Calculated properties

* WMg3N4 [Pmn21, orthorhombic]: r2SCAN, without spin-orbit coupling, over all directions m_e* 3.87 mₑ